Calculated properties

filled skutterudite PrFe$_{4}$P$_{12}$ was studied in PBE+D3 (remark: 4f moments left out), where its m$_{spin}$(Fe) equals 0.00 μ_B.